Simulation summary

When Ta₂Ca₄O₉ (space group P3̄c1) is calculated with r²SCAN, the D_calc is 5.48 g/cc, the signed distance to the hull of all other phases (positive above) is 16 meV per atom and the cohesive energy is 6.65 eV per atom.
When ScYS₃ (space group Pnma) is calculated with r2SCAN+rVV10, the D_calc is 3.63 g/cc, the signed distance to the hull of all other phases (positive above) is 1 meV per atom and the cohesive energy is 5.88 eV per atom. In experiments on ScYS3 (orthorhombic, Pna21), the density is 3.63 g/cm³ (single crystal, X-ray density).
We ran r²SCAN on GaSc₇N₇ (space group Cmcm) and found that its D_calc is 4.45 g/cc, its signed distance to the hull of all other phases (positive above) is 57 meV per atom, its cohesive energy is 6.28 eV per atom and its DOS(E_F) is 0.08 per eV per atom.
We ran r²SCAN on Co₁₅Zn₇CuPbS₃₂ (space group R3m) and found that its D_calc is 4.88 g/cc, its signed distance to the hull of all other phases (positive above) is 36 meV per atom and its cohesive energy is 3.86 eV per atom.
We ran r2SCAN+rVV10 on TlSiAsO₆ (space group P312) and found that its D_calc is 7.14 g/cc, its signed distance to the hull of all other phases (positive above) is 3 meV per atom and its cohesive energy is 4.81 eV per atom.
When Ti₁₆Ge₅N₁₂ (space group P6̄m2) is calculated with GGA-PBEsol, the D_calc is 5.88 g/cc, the signed distance to the hull of all other phases (positive above) is 10 meV per atom and the DOS(E_F) is 0.44 per eV per atom.
We ran r²SCAN on ZnIr₂Ni₅ (space group P4/mmm) and found that its D_calc is 12.94 g/cc, its signed distance to the hull of all other phases (positive above) is 65 meV per atom, its cohesive energy is 4.88 eV per atom and its DOS(E_F) is 1.12 per eV per atom.
We ran r2SCAN+U on WO₃ (space group Pnma) and found that its D_calc is 7.46 g/cc and its signed distance to the hull of all other phases (positive above) is 82 meV per atom. Measurements on WO3 (P21/c) find a density of 7.16 g/cm³.
We ran r²SCAN on KB4CN3 (space group Cmcm) and found that its D_calc is 1.86 g/cc, its signed distance to the hull of all other phases (positive above) is 10 meV per atom and its cohesive energy is 6.28 eV per atom.
When Cu₇Ca₈KF₃₂ (space group Cmmm) is calculated with r2SCAN+U, the D_calc is 3.74 g/cc and the signed distance to the hull of all other phases (positive above) is 45 meV per atom.
When TaThN₃ (space group Pm3̄m) is calculated with r²SCAN, the D_calc is 11.42 g/cc, the signed distance to the hull of all other phases (positive above) is 227 meV per atom and the cohesive energy is 7.14 eV per atom.
When Pt₆Co₅Si (space group P3̄m1) is calculated with r²SCAN, the D_calc is 15.34 g/cc, the signed distance to the hull of all other phases (positive above) is 126 meV per atom, the cohesive energy is 5.37 eV per atom and the DOS(E_F) is 0.57 per eV per atom.
We ran r²SCAN on PtNiGeSi (space group P2₁/m) and found that its D_calc is 10.35 g/cc, its signed distance to the hull of all other phases (positive above) is 6 meV per atom, its cohesive energy is 5.21 eV per atom and its DOS(E_F) is 0.32 per eV per atom.
When Hf2GeO6 (space group C2/c) is calculated with r²SCAN, the D_calc is 8.95 g/cc, the signed distance to the hull of all other phases (positive above) is 35 meV per atom and the cohesive energy is 6.86 eV per atom.
When RuNiP (space group F4̄3m) is calculated with r²SCAN, the D_calc is 8.29 g/cc, the signed distance to the hull of all other phases (positive above) is -76 meV per atom, the cohesive energy is 5.37 eV per atom and the DOS(E_F) is 0.42 per eV per atom.
We ran r²SCAN on BiPd₃ (space group Pmma) and found that its D_calc is 12.69 g/cc, its signed distance to the hull of all other phases (positive above) is -2 meV per atom, its cohesive energy is 3.89 eV per atom and its DOS(E_F) is 0.43 per eV per atom.